crystal & space group & case & functional & remark & result \\
\hline
(10$\bar{1}$4) CoCl$_2$ with one additional CoCl$_2$ unit & - & reaction Co* + 2 Cl* + 2 pyridine(g) → CoCl2(py)2(g) (py = pyridine) at the added Co atom (originally bonded to 4 Cl), 1.49 nm² cell & r2SCAN+rVV10 & not checked against measurements & overall reaction energy per atom removed -1.32 eV \\
monoclinic ZrO$_2$ & P2$_1$/c & point defect Cu$_{Zr}$, charge +1, spin 1, about C1 symmetry, nucleus: Zr with 7 O at 2.04 to 2.36 Å, 2.36 Å from the atom with the most spin & HSE06 & hardly checked against measurements for such a metal; a lower, rearranged state exists; the isotropic part is numerically unsure by about 3 MHz; the isotropic part lacks core polarization & isotropic ⁹¹Zr hyperfine coupling a 9.48 MHz \\